Crystal & Case & Theory & Remark & Mean effective coordination number of Dy & Mean bond length of Dy [Å] & Mean Bader charge of Dy [e] & Shortest distance from Dy to Dy [Å] & Shortest distance from Dy to O vacancy [Å] & Mean change in the bond vectors far from the dopants [Å] \\
\hline
a free-standing (001) film of 6 cation layers cut from monoclinic (P21/c) HfO2 & 2×1 cell, bare, doped with 2 Dy for Hf and 1 O vacancy per 53 Å² cell, dopants in the second cation layer & r2SCAN+rVV10 & not checked against measurements; includes a lasting rearrangement of the host & 6.2 & 2.266 & 2.08 & 3.44 & 2.74 & 0.06 \\